Q: What does r2SCAN give for MnPt(CN)$_{2}$ (C2/m)?
A: The max. atomic moment is 4.03 μ_B, the magnetization is 0.00 T, the unsigned degree of spin polarisation at E$_{F}$ is 0.0 % and the energy of the lowest non-ferromagnetic order relative to the ferromagnetic state is -75 meV per magnetic atom.

Q: What does r2SCAN+rVV10 give for diamminenickel(II) iodide (Imm2)?
A: The max. atomic moment is 1.35 μ_B, the magnetization is 0.00 T and the energy of the lowest non-ferromagnetic order relative to the ferromagnetic state is -220 meV per magnetic atom.

Task: estimate the r2SCAN result for CsNaFe$_{2}$O$_{4}$ (C222$_{1}$).
Answer: max. atomic moment 3.49 μ_B, magnetization 0.00 T and energy of the lowest non-ferromagnetic order relative to the ferromagnetic state -468 meV per magnetic atom

Q: What does r2SCAN+U give for quadruple perovskite BiMn$_{7}$O$_{12}$ (Cm)?
A: The max. atomic moment is 3.50 μ_B, the magnetization is 1.55 T, the unsigned degree of spin polarisation at E$_{F}$ is 100 % and the energy of the lowest non-ferromagnetic order relative to the ferromagnetic state is 18 meV per magnetic atom.

Task: estimate the r2SCAN result for lithium osmium vanadium oxide (Li2OsVO6) (R3, #146).
Answer: max. atomic moment 1.01 μ_B, magnetization 0.00 T and energy of the lowest non-ferromagnetic order relative to the ferromagnetic state -114 meV per magnetic atom

Task: estimate the r2SCAN result for Au$_{2}$MnAl (P4/mmm).
Answer: max. atomic moment 4.19 μ_B, magnetization 0.00 T, unsigned degree of spin polarisation at E$_{F}$ 0.0 % and energy of the lowest non-ferromagnetic order relative to the ferromagnetic state -12 meV per magnetic atom
As measured, Au2MnAl (Fm-3m) has a saturation magnetisation of 0.406 T (low temperature, T to 0 K).

Task: estimate the r2SCAN+U result for Fe$_{3}$V$_{2}$O$_{8}$ (C2/m) (remark: the magnetic order is undecided).
Answer: max. atomic moment 3.92 μ_B, magnetization 0.16 T, unsigned degree of spin polarisation at E$_{F}$ 100 % and energy of the lowest non-ferromagnetic order relative to the ferromagnetic state -140 meV per magnetic atom

Task: estimate the r2SCAN+U result for Sr$_{2}$NiUO$_{6}$ (P2$_{1}$/c).
Answer: max. atomic moment 1.69 μ_B, magnetization 0.00 T and energy of the lowest non-ferromagnetic order relative to the ferromagnetic state -1 meV per magnetic atom

Task: estimate the PBE result for LiGdSn$_{2}$ (Cmcm).
Answer: max. atomic moment 6.96 μ_B, magnetization 0.00 T, unsigned degree of spin polarisation at E$_{F}$ 0.0 % and energy of the lowest non-ferromagnetic order relative to the ferromagnetic state -9 meV per magnetic atom

Q: What does r2SCAN give for MgMn$_{2}$Ni$_{4}$Al (P4/mmm)?
A: The max. atomic moment is 3.74 μ_B, the magnetization is 1.19 T, the unsigned degree of spin polarisation at E$_{F}$ is 44 % and the energy of the lowest non-ferromagnetic order relative to the ferromagnetic state is 69.5 meV per magnetic atom.

Q: What does r2SCAN+U give for barium cerium molybdenum oxide (BaCeMo2O6) (P21, #4)?
A: The max. atomic moment is 1.60 μ_B, the magnetization is 0.17 T and the energy of the lowest non-ferromagnetic order relative to the ferromagnetic state is -52 meV per magnetic atom.

Task: estimate the r2SCAN result for ZrCoRhSn (F$\bar{4}$3m).
Answer: max. atomic moment 1.68 μ_B, magnetization 0.35 T, unsigned degree of spin polarisation at E$_{F}$ 100 % and energy of the lowest non-ferromagnetic order relative to the ferromagnetic state 28.4 meV per magnetic atom

Q: What does r2SCAN give for Rb$_{3}$FeO$_{3}$ (C2/m)?
A: The max. atomic moment is 3.52 μ_B, the magnetization is 0.00 T and the energy of the lowest non-ferromagnetic order relative to the ferromagnetic state is -84 meV per magnetic atom.

Q: What does r2SCAN+U give for Cs$_{4}$Mn$_{3}$Br$_{12}$ (Im$\bar{3}$m)?
A: The max. atomic moment is 4.22 μ_B, the magnetization is 0.24 T, the unsigned degree of spin polarisation at E$_{F}$ is 100 % and the energy of the lowest non-ferromagnetic order relative to the ferromagnetic state is 73 meV per magnetic atom.

Q: What does r2SCAN give for K2UTaO6 (Fm-3m)?
A: The max. atomic moment is 0.90 μ_B, the magnetization is 0.00 T and the energy of the lowest non-ferromagnetic order relative to the ferromagnetic state is -1 meV per magnetic atom.

Q: What does r2SCAN+U give for Rb$_{2}$Fe$_{2}$OCl$_{6}$ (R$\bar{3}$m)?
A: The max. atomic moment is 3.54 μ_B, the magnetization is 0.00 T and the energy of the lowest non-ferromagnetic order relative to the ferromagnetic state is -181.5 meV per magnetic atom.